DFT results

Task: estimate the kinetic Monte Carlo on BEEF-vdW (VASP, hop ceiling: 0.1) result for adsorbed oxygen on the (0001) face of ruthenium held at a strain of +2% and exposed to 14 L of O2 at T = 400 K.
Answer: O* coverage 0.69 ML

Task: estimate the kinetic Monte Carlo on the mean of r2SCAN and BEEF-vdW result for O adsorbed on monolayer Pt on Ir(111) after exposure to 3 L of O2 at 350 K.
Answer: O* coverage 0.00 ML

Task: estimate the kinetic Monte Carlo on r2SCAN (VASP, hop ceiling: 3, lattice side: 72) result for oxygen on a monolayer of Mo on W(110), after 116 L of O2 at 400 K.
Answer: O* coverage 0.78 ML

Q: What does kinetic Monte Carlo on PET-MAD (a learned potential) give for O/Ti(0001) (100 L O2 at 350 K)?
A: The O* coverage is 0.69 ML.

Task: estimate the kinetic Monte Carlo on the mean of r2SCAN and BEEF-vdW result for oxygen on V(110), after 1000 L of O2 at 250 K (remark: a bulk oxide is more stable).
Answer: O* coverage 1 ML

Q: What does kinetic Monte Carlo on BEEF-vdW (VASP) give for O/Os(0001) (1.38 L O2 at 350 K)?
A: The O* coverage is 0.29 ML.

Q: What does kinetic Monte Carlo on the mean of r2SCAN and BEEF-vdW give for O/Nb(110) (3 L O2 at 350 K)?
A: The O* coverage is 0.31 ML.